Cl atom transfer from adsorbed Al(CH2CHCH2)Cl to the Al-terminated Ni2Al3(10-11) surface, leaving Al(CH2CHCH2)* was studied in rev-vdW-DF2, where its transition-state Al–Cl bond length for the bond being broken equals 3.17 angstrom, its imaginary frequency of the transition state (magnitude, rigid slab) equals 57 cm⁻¹, its transition-state net Bader charge of the adsorbate equals -2.00 e and its zero-point energy correction to the forward activation energy equals -0.01 eV.